Simulation summary

[r²SCAN] Ti5Co6Al (#71): theoretical density = 6.58 g/cm^3, E_compound − E_competing phases = 9 meV per atom, atomisation energy per atom = 5.08 eV/atom, DOS(E_F) = 0.42 per eV per atom
[LDA] LiPt7 (Fm-3m): theoretical density = 19.97 g/cm^3, E_compound − E_competing phases = -37 meV per atom, DOS(E_F) = 1.07 per eV per atom
[r²SCAN] SrCa3Pt (#57): theoretical density = 3.78 g/cm^3, E_compound − E_competing phases = 27 meV per atom, atomisation energy per atom = 3.24 eV/atom, DOS(E_F) = 0.48 per eV per atom
[r²SCAN] PdPt8 (#139): theoretical density = 20.16 g/cm^3, E_compound − E_competing phases = 5 meV per atom, atomisation energy per atom = 5.51 eV/atom, DOS(E_F) = 1.52 per eV per atom
[r²SCAN] Cu16NiFe7Sn8Se32 (#8): theoretical density = 5.60 g/cm^3, E_compound − E_competing phases = 28 meV per atom, atomisation energy per atom = 3.58 eV/atom
[r²SCAN] LaRu2SiC (Cmcm), no spin: theoretical density = 7.88 g/cm^3, atomisation energy per atom = 6.37 eV/atom, DOS(E_F) = 0.524 per eV per atom
[r2SCAN+U] Cs3Cu4Hg(SO4)8 (#1): theoretical density = 3.83 g/cm^3, E_compound − E_competing phases = 66 meV per atom
[r²SCAN] Hf2Be2In (#127): theoretical density = 10.10 g/cm^3, E_compound − E_competing phases = -58 meV per atom, atomisation energy per atom = 4.84 eV/atom, DOS(E_F) = 0.35 per eV per atom
[r2SCAN+rVV10] K2BaNb2O7 (#139): theoretical density = 4.87 g/cm^3, E_compound − E_competing phases = -27 meV per atom, atomisation energy per atom = 6.04 eV/atom
[r2SCAN+rVV10] sodium sulfocyanate (#62): theoretical density = 1.86 g/cm^3, E_compound − E_competing phases = 66 meV per atom, atomisation energy per atom = 4.63 eV/atom [observed: density 1.73 g/cm³]
[r²SCAN] Mg3Pt2Ga (#227): theoretical density = 8.53 g/cm^3, E_compound − E_competing phases = 8 meV per atom, atomisation energy per atom = 3.99 eV/atom, DOS(E_F) = 0.36 per eV per atom
[r2SCAN+rVV10] TlNdTe4 (P4/nbm): theoretical density = 7.00 g/cm^3, E_compound − E_competing phases = 13 meV per atom
[r²SCAN] ThFe2Co3 (Cmmm): theoretical density = 9.76 g/cm^3, E_compound − E_competing phases = 149 meV per atom, atomisation energy per atom = 4.94 eV/atom, DOS(E_F) = 0.70 per eV per atom
[r2SCAN+rVV10] InZr3N2 (#194): theoretical density = 7.44 g/cm^3, E_compound − E_competing phases = 25 meV per atom, atomisation energy per atom = 6.53 eV/atom, DOS(E_F) = 0.48 per eV per atom
[r2SCAN+rVV10] Pt3P2S8 (#164): theoretical density = 4.88 g/cm^3, E_compound − E_competing phases = 53 meV per atom, atomisation energy per atom = 4.21 eV/atom
[r²SCAN] sulvanite Cu3NbTe4 (#215): theoretical density = 6.23 g/cm^3, E_compound − E_competing phases = -102 meV per atom, atomisation energy per atom = 3.76 eV/atom
[r²SCAN] Cs12FeIr3F28 (#71): theoretical density = 5.05 g/cm^3, E_compound − E_competing phases = -4 meV per atom, atomisation energy per atom = 3.92 eV/atom, DOS(E_F) = 0.40 per eV per atom
[r²SCAN] Sc2BiSe (#166): theoretical density = 6.66 g/cm^3, E_compound − E_competing phases = 53 meV per atom, atomisation energy per atom = 4.51 eV/atom, DOS(E_F) = 0.52 per eV per atom
[r²SCAN] Ti2N2F (#139): theoretical density = 4.51 g/cm^3, E_compound − E_competing phases = -27 meV per atom, atomisation energy per atom = 6.29 eV/atom, DOS(E_F) = 0.39 per eV per atom
[r²SCAN] VMnGa8 (#221): theoretical density = 6.14 g/cm^3, E_compound − E_competing phases = 12 meV per atom, atomisation energy per atom = 3.23 eV/atom, DOS(E_F) = 0.11 per eV per atom
[r2SCAN+rVV10] MoTeSe (#164): theoretical density = 7.25 g/cm^3, E_compound − E_competing phases = 29 meV per atom, atomisation energy per atom = 4.24 eV/atom
[r²SCAN] Pr2Co2Al (#71), no spin: theoretical density = 7.05 g/cm^3, DOS(E_F) = 0.885 per eV per atom
[r2SCAN+rVV10] Rh2CuSb (#139): theoretical density = 11.21 g/cm^3, E_compound − E_competing phases = -31 meV per atom, atomisation energy per atom = 4.94 eV/atom, DOS(E_F) = 0.32 per eV per atom
[optB86b-vdW] SbSiTe3 (#148): theoretical density = 5.51 g/cm^3, E_compound − E_competing phases = -29 meV per atom
[r2SCAN+U] Li2Mn5Si5O16 (#1): theoretical density = 3.10 g/cm^3, E_compound − E_competing phases = 52 meV per atom
[r2SCAN+rVV10] CuScSeS (P3m1): theoretical density = 4.79 g/cm^3, atomisation energy per atom = 4.91 eV/atom
[r²SCAN] zinc blende ZnS (#216): theoretical density = 4.13 g/cm^3, E_compound − E_competing phases = -601 meV per atom, atomisation energy per atom = 3.18 eV/atom [observed: density 4.1 g/cm³ (sphalerite), cohesive energy 3.17 eV per atom (sphalerite)]
[r²SCAN] La3MgBi5 (#193): theoretical density = 8.90 g/cm^3, E_compound − E_competing phases = 65 meV per atom, atomisation energy per atom = 3.64 eV/atom, DOS(E_F) = 0.59 per eV per atom
[r2SCAN+rVV10] CuV3O8 (#12): theoretical density = 4.05 g/cm^3, E_compound − E_competing phases = 50 meV per atom, atomisation energy per atom = 5.70 eV/atom
[r²SCAN] Pt2CuH2 (I4/mmm): theoretical density = 15.41 g/cm^3, E_compound − E_competing phases = 145 meV per atom, atomisation energy per atom = 3.93 eV/atom, DOS(E_F) = 0.17 per eV per atom
[r2SCAN+rVV10] B8O (#8): theoretical density = 2.57 g/cm^3, E_compound − E_competing phases = 20 meV per atom, atomisation energy per atom = 6.49 eV/atom
[r²SCAN] Ac3Mg2Au3In (#38): theoretical density = 9.65 g/cm^3, E_compound − E_competing phases = -8 meV per atom, atomisation energy per atom = 3.71 eV/atom, DOS(E_F) = 0.68 per eV per atom